We ran r²SCAN on the (100) face of LaPdGa6 in P4/mmm, No. 123 (top layer 4 Ga, then LaPdGa2) and found that its work function is 4.67 eV.
When the (0001) surface of Pt2Se3 in R-3m (ending in Se over Pt, Se and Se) is calculated with r2SCAN+rVV10, the work function is 5.18 eV.
When H_i in Ge2ON2 in Cmc2_1, No. 36 is calculated with DD-RSH-CAM, the transition level above valence band (+1/-1) is 4.73 eV and the transition level below conduction band (+1/-1) is 0.99 eV.
When V_C in cesium oxalate in P2_1/c, No. 14 (Wyck. 4e, frac. coords 0.33 0.61 0.67, defect's lowest-energy growth limit) is calculated with r2SCAN with HSE06 band edges (remark: further charges may be stable), the formation energy with Fermi level at valence band top (charge +1) is 2.02 eV, the formation energy with Fermi level at valence band top (charge 0) is 3.06 eV, the formation energy with Fermi level at valence band top (charge -1) is 5.74 eV and the formation energy with Fermi level at valence band top (charge -2) is 10.19 eV.